{"compound": "trigonal Se1 Te1 Zn2", "space_group": "No. 156", "system": "(11-20) slab, 8.3 Å thick", "method": "HSEsol", "electron affinity [eV]": 3.27}
{"compound": "monoclinic Ge3 Si5 W4", "space_group": "No. 8", "system": "neutral hydrogen in an interstitial position, 36-atom supercell, referenced to the pure elements", "method": "PBE", "remark": "doubtful: it includes the strain energy of another functional's geometry", "E_form [eV]": 1.40}